DFT results

Q: What does RPBE on r2SCAN geometries give for a Si_N center in molybdenum nitride (MoN) (Pnma, orthorhombic) (remark: not checked against measurements; the perfect host can distort, which makes this less sure)?
A: The heat of solution of silicon (references: bulk Si, N2) is 3.39 eV.

Task: estimate the HSE06 band edges on the r2SCAN+rVV10 line-up result for tetragonal (P4mm) PbTiO3(001) sandwiched between short-circuited Pt(001) electrodes (17 cation planes thick, ending in TiO2, fcc Pt strained to fit the film, abrupt single-domain model, with Nb in place of all the outermost cations at its top interface, polarized toward the top interface) (remark: this method missed its lab check).
Answer: n-type SBH (polarization away from the interface) 1.38 eV, electron Schottky barrier height with polarization pointing toward the interface 1.24 eV, hole Schottky barrier height with polarization pointing away from the interface 1.56 eV and φ_Bp at the interface where P points from the film into the electrode 1.70 eV